First-principles data

Task: estimate the r²SCAN+rVV10 result for octafluorocyclobutane adsorbed on Si(110), with one H on each top Si atom (coverage 0.80 per nm², intact).
Answer: nearest nonbonded approach of adsorbate F to surface Si 3.51 angstrom